Calculated properties

At the PET-OMat-S+D3(BJ) (machine-learned potential) level, Al2 As1 Ga1 P2 (No. 156) shows a heat of formation of -0.46 eV atom⁻¹.
According to PET-OMat-S (machine-learned potential), Ca1 Ga1 H1 Si1 (No. 156) has a heat of formation of -0.38 eV atom⁻¹.